{"formula": "tetragonal LiCuBeSiS4", "sg": "I-4", "case": "temperature: 300, mass of: Cu, mass: 7.0", "xc": "Boltzmann equation in r2SCAN, with Cu's mass set to 7", "average lattice thermal conductivity at 300 K (BTE, r2SCAN) with the atomic mass of one element changed [W/mK]": 25.92, "largest principal value of the r2SCAN BTE lattice thermal conductivity tensor at 300 K with the mass of one element artificially altered [W/mK]": 29.90, "smallest principal component of the lattice thermal conductivity tensor at 300 K from the Boltzmann transport equation with r²SCAN and a modified mass for one element [W/mK]": 23.93, "κ_lat anisotropy ratio (max/min) at 300 K from the r2SCAN phonon BTE with mass substitution on a single element": 1.25, "isotopically pure average lattice thermal conductivity at 300 K (r2SCAN, BTE, one element's mass changed) [W/mK]": 26.43, "mean relative phonon linewidth at 300 K (BTE, r2SCAN, one element's mass changed) [%]": 1.48}
{"formula": "monoclinic RbNi2GaO6", "sg": "C2/m", "case": "temperature: 300, mass of: Ga, mass: 58.9", "xc": "Boltzmann equation in r2SCAN+U, with Ga's mass set to 58.9", "κ_l,avg (300 K, BTE, r2SCAN+U, mass of one element modified) [W/mK]": 14.39, "largest eigenvalue of the κ_l tensor at 300 K (Peierls–Boltzmann equation, r2SCAN+U, mass of one species rescaled) [W/mK]": 20.92, "r2SCAN+U BTE phonon thermal conductivity κ_ph in the direction of poorest heat conduction at 300 K, with one element's atomic mass changed [W/mK]": 1.86, "max/min anisotropy of κ_lat at 300 K from the r2SCAN+U phonon BTE with mass substitution on one element": 11.27, "r2SCAN+U BTE mean phonon thermal conductivity κ_ph at 300 K with no isotope disorder and the mass of one element substituted [W/mK]": 14.90, "r2SCAN+U BTE mode-averaged phonon linewidth normalized by frequency at 300 K with mass substitution on one element [%]": 0.93}
{"formula": "monoclinic CaSc2Se4", "sg": "P2/m", "xc": "r2SCAN+rVV10", "B_0 [GPa]": 52}
{"formula": "cubic bismuth ruthenate", "sg": "Fd-3m", "xc": "SCAN", "average volume per atom [Å³/atom]": 12.5}
{"formula": "orthorhombic TaNb5AlSn", "sg": "Pmm2", "xc": "r2SCAN", "G [GPa]": 43, "modulus of elasticity [GPa]": 120}
{"formula": "hexagonal LaTa3O6", "sg": "P63/mcm", "xc": "HSE06", "average volume per atom [Å³/atom]": 13.5}
{"formula": "triclinic Ga2HfSnO7", "sg": "P-1", "xc": "HSE06", "calculated E_g (direct) [eV]": 4.57, "volumetric mass density [g/cc]": 7.17, "ΔE vs. competing phases [meV per atom]": 73}
{"formula": "triclinic Cr2Ti3GeO11", "sg": "P-1", "xc": "r2SCAN+U", "maximum on-site magnetic moment [Bohr magnetons]": 2.40, "magnetic polarization J [T]": 0.00, "magnetic energy difference ΔE = E_other − E_FM (lowest-energy other order) [meV per magnetic atom]": -10}
{"formula": "rhombohedral SrLa2Si2S2", "sg": "R-3m", "xc": "PBEsol", "G [GPa]": 40, "modulus of elasticity [GPa]": 101}
{"formula": "tetragonal HfNbBi2", "sg": "P4mm", "xc": "r2SCAN+D4", "calculated E_gap [eV]": 0.00}
{"formula": "BaNbO3", "sg": "P23", "xc": "r2SCAN", "E_form [eV atom⁻¹]": -2.92}
{"formula": "rhombohedral beryllium silicate", "sg": "R-3", "xc": "a learned potential, quasi-harmonic to first order, on a structure that the potential relaxed and DFT didn't", "α_c (300 K, MLIP) [ppm/°C]": 3.4, "experimental value": "linear thermal expansion coefficient 6.4 10⁻⁶/K (phenakite, along c, mean up to 690 C)"}
{"formula": "tetragonal triiron nitride", "sg": "I41/amd", "xc": "r2SCAN", "B_0 [GPa]": 119, "experimental value": "Fe3N (ε, P6322): bulk modulus 172 GPa"}
{"formula": "monoclinic CoNiSi", "sg": "C2/m", "case": "(0 0 1) face", "xc": "r2SCAN", "remark": "perhaps lowered by a distortion", "E_surf [J/m^2]": 2.01}
{"formula": "KIn4SnTe6", "sg": "P-3m1", "xc": "r2SCAN+rVV10", "G [GPa]": 18, "modulus of elasticity [GPa]": 46}
{"formula": "LiGaO2", "sg": "P212121", "xc": "r2SCAN", "volumetric mass density [g/cc]": 4.16, "ΔE vs. competing phases [meV per atom]": 9, "cohesive energy (E_coh) [eV atom⁻¹]": 4.73, "experimental value": "LiGaO2 (orthorhombic, class 2mm, Pna21): density 4.19 g/cm³"}
{"formula": "monoclinic TiTaB2", "sg": "P21/m", "case": "(2 0 -1) face", "xc": "r2SCAN", "E_surf [J/m^2]": 3.55}
{"formula": "tetragonal Fe2Co", "sg": "I4/mmm", "case": "(1 1 0) face", "xc": "r2SCAN", "WF [eV]": 4.88}
{"formula": "tetragonal ordered GaSb0.5P0.5", "sg": "I-42d", "xc": "r2SCAN", "maximum directional lattice thermal conductivity at 300 K from the Boltzmann transport equation with r2SCAN [W/mK]": 28.51, "r2SCAN isotope effect P = (κ_pure − κ_nat)/κ_nat on the lattice thermal conductivity at 300 K [%]": 4.0}
{"formula": "cubic Ti3Mo", "sg": "Fm-3m", "xc": "r2SCAN", "volumetric mass density [g/cc]": 6.01, "ΔE vs. competing phases [meV per atom]": 57, "cohesive energy (E_coh) [eV atom⁻¹]": 4.93, "density of states at the Fermi energy [per eV per atom]": 1.28}
{"formula": "alpha-BeH2", "sg": "Ibam", "case": "(010) surface", "xc": "r2SCAN", "E_surf [J/m^2]": 0.22}
{"formula": "trigonal Ta4C3S2", "sg": "P-3m1", "xc": "r2SCAN+D4", "net magnetization [μ_B/atom]": 0.00}
{"formula": "tetragonal AgBe2AlTe4", "sg": "I-4", "xc": "r2SCAN+rVV10", "E_form [eV atom⁻¹]": -0.40}
{"formula": "PbAl4Ti2O11", "sg": "P63mc", "case": "temperature: 300", "xc": "Boltzmann equation in PET-MAD, on a structure that the potential relaxed and DFT didn't", "fractional contribution of the wave-like channel to κ_ph at T = 300 K from the BTE using a machine-learning potential (MLP) [%]": 23.81, "4-phonon scattering normalised by total scattering for heat-transporting modes at 300 K (phonon Boltzmann equation, MLFF) [%]": 5.5, "cutoff MFP giving half of the total lattice thermal conductivity at 300 K by the BTE with a machine-learned force field [nm]": 7.8, "κ_lat (a axis, 300 K, MLIP-BTE) [W/mK]": 4.09, "κ_lat along the b axis at 300 K from the phonon Boltzmann equation with a machine-learned potential [W/mK]": 4.09, "κ_ph ∥ c (300 K, BTE, ML potential) [W/mK]": 1.81}